Computed values

We ran r²SCAN+rVV10 on C<sub>30</sub>H<sub>22</sub>Cl<sub>2</sub>CuN<sub>2</sub>O<sub>12</sub> [P-1] and found that its spin splitting between the valence band edges is 0.08 eV and its opposite-spin conduction band edge above the CBM is 0.27 eV.
When CoH<sub>2</sub>Br<sub>2</sub> [C2/m] is calculated with r²SCAN+U+rVV10, the spin splitting between the valence band edges is 0.51 eV and the opposite-spin conduction band edge above the CBM is 2.19 eV.
When Sr<sub>2</sub>CdUS<sub>5</sub> [Cmc2<sub>1</sub>] is calculated with r²SCAN+rVV10, the spin splitting between the valence band edges is 1.45 eV and the opposite-spin conduction band edge above the CBM is 0.59 eV.
When CrCmTeO<sub>6</sub> [P-31c] is calculated with r²SCAN+U, the spin splitting between the valence band edges is 0.30 eV and the opposite-spin conduction band edge above the CBM is 0.47 eV.
We ran DFT-r2SCAN on Rb<sub>3</sub>Eu(PO<sub>4</sub>)<sub>2</sub> [P-3m1] and found that its spin splitting between the valence band edges is 0.20 eV and its opposite-spin conduction band edge above the CBM is 3.96 eV.
When TlNpNbO6 [P-31c] is calculated with r²SCAN+U, the spin splitting between the valence band edges is 0.09 eV and the opposite-spin conduction band edge above the CBM is 0.29 eV.
We ran r²SCAN+U on Rb<sub>2</sub>BaPu<sub>3</sub>O<sub>12</sub> [P-1] and found that its spin splitting between the valence band edges is 0.26 eV and its opposite-spin conduction band edge above the CBM is 0.04 eV.
We ran r²SCAN+U on SrAg<sub>2</sub>CuF<sub>6</sub> [P2<sub>1</sub>/c] and found that its spin splitting between the valence band edges is 0.02 eV and its opposite-spin conduction band edge above the CBM is 0.19 eV.
When C<sub>8</sub>H<sub>20</sub>F<sub>6</sub>N<sub>4</sub>O<sub>6</sub>PRh<sub>2</sub> [P-1] is calculated with r²SCAN+rVV10, the spin splitting between the valence band edges is 0.01 eV and the opposite-spin conduction band edge above the CBM is 1.88 eV.
When Mn2VO4 [Cm] is calculated with r²SCAN+U, the spin splitting between the valence band edges is 0.36 eV and the opposite-spin conduction band edge above the CBM is 1.81 eV.
We ran r²SCAN+U on SrNiPdO<sub>4</sub> [Imma] and found that its spin splitting between the valence band edges is 1.03 eV and its opposite-spin conduction band edge above the CBM is 0.05 eV.
We ran r²SCAN+U on PuSb<sub>4</sub>O<sub>12</sub> [Im-3] and found that its spin splitting between the valence band edges is 0.00 eV and its opposite-spin conduction band edge above the CBM is 0.00 eV.
When C<sub>18</sub>H<sub>14</sub>CuN<sub>8</sub>O<sub>8</sub>S<sub>2</sub> [P-1] is calculated with r²SCAN+rVV10, the spin splitting between the valence band edges is 0.00 eV and the opposite-spin conduction band edge above the CBM is 0.27 eV.
We ran r²SCAN+U+rVV10 on Hg<sub>3</sub>VS<sub>2</sub>F<sub>6</sub> [C2/m] and found that its spin splitting between the valence band edges is 1.24 eV and its opposite-spin conduction band edge above the CBM is 0.66 eV.
When Rb<sub>2</sub>KPuF<sub>6</sub> [C2/m] is calculated with r²SCAN+U, the spin splitting between the valence band edges is 4.41 eV and the opposite-spin conduction band edge above the CBM is 0.14 eV.
We ran DFT-r2SCAN on Na<sub>4</sub>CeSc<sub>3</sub>Se<sub>8</sub> [R-3m] and found that its spin splitting between the valence band edges is 1.47 eV and its opposite-spin conduction band edge above the CBM is 0.02 eV.